compound	symmetry	system	theory	remark	result	experiment
LiO6ScSn2	R3	-	r²SCAN	doubtful	orientationally averaged effective hole mass (harmonic average) 3.646 m₀	-
GeH2Rb	C2	-	r²SCAN	without LO-TO splitting	highest Γ-point phonon frequency 1785 cm^-1	-
Ti3Y	Cmcm	-	PBEsol	-	ΔH_f 0.2 eV atom⁻¹	-
In3Sc2Sr	P4/mmm	-	r²SCAN+SOC	-	ΔH_f -0.5 eV atom⁻¹	-
MgO6Zn5	P-3m1	+1% uniaxial strain along [0001], other dimensions held	PBEsol	without LO-TO splitting	highest Γ-point phonon frequency 586 cm^-1	-
Ta4Cr3	I4/mmm	-	HSE06	-	theoretical VBM–CBM gap 0.0 eV	-
Ge2PbSi5	I-42m	-	MN15-L	-	electron band mass 0.24 m₀	-
L21 Co2FeSi	-	+2.25% biaxial strain in the (001) plane	r²SCAN+SOC	-	magnetization M 1.5 μB per atom	unstrained Co2FeSi (Fm-3m): saturation moment per atom = 1.49 μB (at 4.2 or 5 K)